Calculated properties

With PBEsol ΔSCF on r2SCAN geometries, we obtain for a defect pair of a substitutional silicon impurity at the gallium site and a zinc vacancy in IGZO in P2/m (Ga and Zn ordered in rows, charge -1, atom: O with 2 Ga at 1.83 to 1.96 Å and 1 Zn at 1.91 Å, 2.1 Å from the defect) (remark: such values missed their lab check) an O 1s BE shift referenced to the same crystallographic site in the pristine host of -1.05 eV and an O 1s BE shift referenced to the mean over O sites in the pristine host of -0.96 eV.